Calculated properties

| Formula | Symmetry | System | Functional | Remark | Result |
|---|---|---|---|---|---|
| monoclinic AlGaMgO4 | #12 | neutral Al monovacancy, 42 atoms per supercell | GGA-PBEsol | - | total magnetic moment per cell 3 Bohr magnetons; largest on-site spin moment 0.490 Bohr magnetons |
| monoclinic Zn3CdMg4O8 | #6 | neutral Mg monovacancy (site 2 of 4), 32 atoms per supercell | GGA-PBEsol | - | total magnetic moment per cell 2 Bohr magnetons; largest on-site spin moment 0.361 Bohr magnetons |
| chalcopyrite InCuTe2 | - | Ta substituting for In, site fraction 1/8 | N12 | - | total magnetic moment per cell 1.925 Bohr magnetons; largest on-site spin moment 0.968 Bohr magnetons |
| orthorhombic FePO4 | #20 | Al substituting for Fe, site fraction 1/4 | r2SCAN meta-GGA | not the ground state | total magnetic moment per cell 15 Bohr magnetons; largest on-site spin moment 3.930 Bohr magnetons |
| orthorhombic GeAl2O4 | #40 | Cd substituting for Al, site fraction 1/12 | r2SCAN+rVV10 | - | total magnetic moment per cell 1 Bohr magnetons; largest on-site spin moment 0.186 Bohr magnetons |
| Na2PdO3 | C2/m | neutral Li interstitial, 36-atom cell | r2SCAN meta-GGA | - | total magnetic moment per cell 1 Bohr magnetons; largest on-site spin moment 0.568 Bohr magnetons |
| monoclinic MoMgF6 | #12 | O substituting for F (site 1 of 2), site fraction 1/24 | r2SCAN+rVV10 | - | total magnetic moment per cell 7 Bohr magnetons; largest on-site spin moment 1.259 Bohr magnetons |
| triclinic GaMnCuS3 | #1 | neutral S monovacancy (next to 1 Cu, 1 Ga and 2 Mn), 36 atoms per supercell | GGA-PBEsol | - | total magnetic moment per cell 0.000 Bohr magnetons; largest on-site spin moment 3.988 Bohr magnetons |
| chalcopyrite-type CuPN2 | - | Sn substituting for P, site fraction 1/10 | rVV10+U | - | total magnetic moment per cell 1 Bohr magnetons; largest on-site spin moment 0.097 Bohr magnetons |
| rhombohedral MnPbNa2Cl6 | #146 | neutral Mn-on-Cl antisite (site 2 of 2), 30 atoms per supercell | r2SCAN+rVV10 | - | total magnetic moment per cell 19 Bohr magnetons; largest on-site spin moment 4.541 Bohr magnetons |
| trigonal ordered CrS1.5Se0.5 | #156 | neutral Se-on-Cr antisite (next to 3 S and 3 Se), 24 atoms per supercell | rev-vdW-DF2+U | doubtful: the moment doesn't fit the electron count, so bands are partly filled on this k-mesh | total magnetic moment per cell 14.5 Bohr magnetons; largest on-site spin moment 2.933 Bohr magnetons |
| monoclinic IrSr3O6 | #14 | K substituting for Sr (8-fold site), site fraction 1/12 | GGA-PBEsol | not the ground state; doubtful: the cell isn't fully relaxed | total magnetic moment per cell 5.131 Bohr magnetons; largest on-site spin moment 1.098 Bohr magnetons |
| Cd4Zn4S7Se | P3m1 | Cu substituting for Zn (site 3 of 4), 1 in 12 | WC | doubtful: the moment doesn't fit the electron count, so bands are partly filled on this k-mesh | total magnetic moment per cell 0.750 Bohr magnetons; largest on-site spin moment 0.240 Bohr magnetons |
| Cs2IrPdO6 | P-3m1 | neutral Pd interstitial, 30-atom cell | mTASK | not the ground state | total magnetic moment per cell 8.995 Bohr magnetons; largest on-site spin moment 1.410 Bohr magnetons |
| Lu2Si2O7 | C2/m | Sn substituting for Lu, 1 in 6 | GGA-PBEsol | - | total magnetic moment per cell 1 Bohr magnetons; largest on-site spin moment 0.233 Bohr magnetons |
| high-pressure clinoenstatite (MgSiO3) | C2/c | Ga substituting for Mg (site 1 of 2), 1 in 12 | r2SCAN-L | - | total magnetic moment per cell 1 Bohr magnetons; largest on-site spin moment 0.467 Bohr magnetons |
| YAlO3 | Pnma | Pd substituting for Al, 12.5% Pd | r2SCAN+D3(BJ)-ATM | - | total magnetic moment per cell 1 Bohr magnetons; largest on-site spin moment 0.606 Bohr magnetons |
| Mg3MnO4 | Cmmm | Ni substituting for Mn, 1 in 8 | r2SCAN meta-GGA | - | total magnetic moment per cell 3 Bohr magnetons; largest on-site spin moment 4.345 Bohr magnetons |
| cubic RhFe4Cr | #216 | Au substituting for Rh, site fraction 1/4 | rMGGAC | doubtful | total magnetic moment per cell 59.78 Bohr magnetons |
| ordered In0.875Ga0.125Se | - | neutral Se-on-In antisite (site 1 of 3) in a sheet, 32 atoms per supercell | GGA-PBEsol | - | total magnetic moment per cell 1 Bohr magnetons; largest on-site spin moment 0.370 Bohr magnetons |
| In4P3As | I212121 | Ge substituting for As, 1 in 4 | GAM | doubtful | total magnetic moment per cell 0.338 Bohr magnetons; largest on-site spin moment 0.070 Bohr magnetons |
| monoclinic VMn2PO7 | #8 | Zn substituting for Mn, site fraction 1/8 | GGA-PBEsol | doubtful: the cell isn't fully relaxed | total magnetic moment per cell 35 Bohr magnetons; largest on-site spin moment 3.985 Bohr magnetons |
| orthorhombic ordered InCl0.25I0.75 | #65 | Zn substituting for In (next to 1 Cl and 5 I), site fraction 1/16 | GGA-PBEsol | doubtful | total magnetic moment per cell 0.333 Bohr magnetons; largest on-site spin moment 0.115 Bohr magnetons |
| B1 PbTe | - | neutral Pb monovacancy, 32 atoms per supercell | DFT-LDA | doubtful: the moment doesn't fit the electron count, so bands are partly filled on this k-mesh | total magnetic moment per cell 0.518 Bohr magnetons; largest on-site spin moment 0.083 Bohr magnetons |
| KScIn2Br6 | R3 | Cd substituting for In (site 2 of 2), 1 in 6 | AM05 | doubtful: the moment doesn't fit the electron count, so bands are partly filled on this k-mesh | total magnetic moment per cell 0.776 Bohr magnetons; largest on-site spin moment 0.330 Bohr magnetons |
| monoclinic Al4ZnGeN6 | #8 | neutral Zn-on-Al antisite (site 2 of 2), 36 atoms per supercell | r2SCAN meta-GGA | - | total magnetic moment per cell 1 Bohr magnetons; largest on-site spin moment 0.191 Bohr magnetons |
| V2AlF9 | P-3m1 | Co substituting for V, 1 in 6 | r2SCAN+rVV10 | doubtful: the moment doesn't fit the electron count, so bands are partly filled on this k-mesh | total magnetic moment per cell 12.19 Bohr magnetons; largest on-site spin moment 2.758 Bohr magnetons |
| CaH4SeO6 | C2/c | neutral H vacancy (site 1 of 2), 24-atom cell | r2SCAN meta-GGA | - | total magnetic moment per cell 1 Bohr magnetons |
| orthorhombic AgC2N3 | #62 | Mg substituting for Ag, site fraction 1/8 | DFT-LDA | - | total magnetic moment per cell 0.996 Bohr magnetons; largest on-site spin moment 0.128 Bohr magnetons |
| cubic ZnO2 | #205 | As substituting for Zn, site fraction 1/16 | r2SCAN+rVV10 | - | total magnetic moment per cell 1 Bohr magnetons; largest on-site spin moment 0.059 Bohr magnetons |
| rhombohedral ZnSiO3 | #160 | N substituting for O (site 1 of 3), 8.33% N substitution | vdW-DF2 | - | total magnetic moment per cell 1 Bohr magnetons; largest on-site spin moment 0.517 Bohr magnetons |
| tetragonal ordered AlAs0.75Sb0.25 | #121 | Sn substituting for Sb, site fraction 1/4 | r2SCAN meta-GGA | doubtful | total magnetic moment per cell 0.332 Bohr magnetons; largest on-site spin moment 0.093 Bohr magnetons |